DFT results

According to B3LYP, Ba₄PoTe₃ in Pm-3m ((001)-plane biaxial strain: +1.6%) has a calculated band gap Eg of 2.69 eV.